First-principles data

## amorphous oxide of In and Ga in the atomic ratio 1:2, O atom (bonded to 1 In and 2 Ga; 3.72 Å from the defect) at interstitial H (charge +1; as a hydroxyl; nearest metals Ga at 2.3 Å, In at 2.6 Å, In at 2.6 Å, Ga at 2.7 Å and Ga at 2.7 Å)
r2SCAN results
remark: such values missed their lab check; a learned potential made the glass
quadrupole coupling C_Q of ¹⁷O: 4.51 MHz
field-gradient asymmetry η: 0.59

## amorphous oxide with a metal composition of In:Ga:Zn = 3:1:1, O atom (bonded to 3 In and 1 Ga at 1.91 to 2.38 Å), quenched structure 8, no defects
LAK on r2SCAN geometries results
remark: such values missed their lab check; a learned potential made the glass
quadrupole coupling C_Q of ¹⁷O: 2.89 MHz

## amorphous Ga2O3, O atom (bonded to 3 Ga; 3.76 Å from the defect) (the lower in coupling of 2 such) at interstitial H (charge -1; as a hydroxyl; nearest metals Ga at 2.3 Å, Ga at 2.3 Å, Ga at 2.4 Å, Ga at 2.5 Å and Ga at 2.9 Å)
HSE06 on r2SCAN geometries results
remark: such values missed their lab check; a learned potential made the glass; metals trap two of the electrons; includes a lasting rearrangement of the glass
quadrupole coupling C_Q of ¹⁷O: 4.21 MHz

## amorphous oxide of In and Zn in the atomic ratio 1:1, O atom (bonded to 3 In at 2.11 to 2.14 Å), quenched structure 6, no defects
LAK on r2SCAN geometries results
remark: such values missed their lab check; a learned potential made the glass
quadrupole coupling C_Q of ¹⁷O: 3.73 MHz